Task: estimate the r²SCAN result for MnNi12Ge2Si10 in Pmmm, #47.
Answer: calculated band gap 0.00 eV